{"compound": "InIr2O6", "space_group": "P21/m", "method": "r2SCAN", "shear modulus [GPa]": 83, "Young's modulus E [GPa]": 219}
{"compound": "RhPd2Be3", "space_group": "P-3m1, #164", "method": "r2SCAN", "shear modulus [GPa]": 108, "Young's modulus E [GPa]": 276}
{"compound": "Bi3Sb", "space_group": "R3m", "method": "r2SCAN+rVV10", "shear modulus [GPa]": 19, "Young's modulus E [GPa]": 48}
{"compound": "MgCdO2", "space_group": "Pna21, #33", "method": "r2SCAN", "shear modulus [GPa]": 32, "Young's modulus E [GPa]": 88}
{"compound": "wurtzite MgTe", "space_group": "P63mc", "method": "r2SCAN", "shear modulus [GPa]": 13, "Young's modulus E [GPa]": 35}
{"compound": "Ca2La", "space_group": "Cmcm, #63", "method": "r2SCAN", "shear modulus [GPa]": 11, "Young's modulus E [GPa]": 29}
{"compound": "LiNiBO3", "space_group": "C2/c, #15", "method": "r2SCAN+U", "shear modulus [GPa]": 39, "Young's modulus E [GPa]": 104}
{"compound": "HfZr2C3", "space_group": "P-3m1, #164", "method": "r2SCAN", "shear modulus [GPa]": 179, "Young's modulus E [GPa]": 428}
{"compound": "Ba3InN", "space_group": "P4/mbm", "method": "r2SCAN", "shear modulus [GPa]": 17, "Young's modulus E [GPa]": 43}
{"compound": "SbAs3Te6", "space_group": "Cm, #8", "method": "r2SCAN+D4", "shear modulus [GPa]": 16, "Young's modulus E [GPa]": 39}
{"compound": "BaAg2MnV2O8", "space_group": "P-3, #147", "method": "r2SCAN+U", "shear modulus [GPa]": 30, "Young's modulus E [GPa]": 81}
{"compound": "Er4Ni3Si", "space_group": "Pmm2, #25", "method": "r2SCAN", "shear modulus [GPa]": 28, "Young's modulus E [GPa]": 75}